| Crystal | Space group | Theory | Work function Φ [eV] |
|---|---|---|---|
| Fe4RhSi (001) | P4/mmm | DFT-r2SCAN | 4.8 |
| CHf6N2 (0001) | P-31m | DFT-r2SCAN | 4.5 |
| Cu2In2La (40-1) | C2/m | DFT-PBEsol | 3.9 |
| N3SnTi4 (10-10) | P6_3/mmc | DFT-r2SCAN | 3.2 |